Nb3Al [No. 223], freestanding 0.49 nm (111) film, 7 atomic planes thick, aluminum outermost on each side | r2SCAN | density of states at the Fermi level 0.922 states/(eV atom)
amorphous indium gallium zinc oxide with an atomic ratio of In:Ga:Zn = 2:3:1, In atom (neighbours O at 2.12, 2.14, 2.15, 2.19, 2.29 and 2.45 Å; nearest metal Ga at 3.16 Å; 2.88 Å from the defect) at interstitial H (charge +1; as a hydroxyl; nearest metals Ga at 2.5 Å, Zn at 2.6 Å, Zn at 2.8 Å, In at 2.9 Å and In at 2.9 Å) | LAK ΔSCF on r²SCAN geometries (remark: not checked against measurements; a learned potential made the glass; without the cell's charged background, about 0.2 eV higher per unit of positive charge) | core-level In 3d binding-energy shift (relative to its element's mean in the defect-free film) 0.31 eV
reaction Co(tmeda)Cl2* → Co(CH3N(CH3)CH2CHN(CH3)CH3)Cl2* + H* on Si-terminated CoSi2(111) precovered with 6.1 Co per nm², 1.49 nm² cell, tmeda: tetramethylethylenediamine | optB88-vdW//rev-vdW-DF2 (remark: the same calculation in rev-vdW-DF2 missed its lab check on clean surfaces' barriers; the barrier may be too high, as the path starts above the reactants' lowest state; the clean surface was searched harder than the layer; the clean surface's value is doubtful) | energy of the transition state less that on the clean surface, both relative to the gas 0.15 eV
MgZnO2 (Pmc2₁) containing 6.6×10²⁰ cm⁻³ Si dopants on Mg sites (Si occupancy of 3.12% of the Mg sites), chemically ordered alloy, periodic neutral impurities, r2SCAN lattice of the undoped host, spin-orbit coupling neglected | r2SCAN (remark: not checked against measurements) | number of free electrons per dopant 2